{"compound": "Ir2PbGe", "space_group": "P-6m2", "method": "r2SCAN+SOC", "energy of mixing from IrPb and IrGe in the P63/mmc structure [meV/atom]": 65.82}